Computed values

6H-perovskite Ru<sub>2</sub>ZnBa<sub>3</sub>O<sub>9</sub> / HSE06 hybrid DFT / calculated direct band gap: 2.71 eV
orthorhombic SiC in Pbca, #61 / r2SCAN meta-GGA (remark: no self-trapped carrier was found) / self-trapping energy E<sub>ST</sub> of a hole: 0.00 eV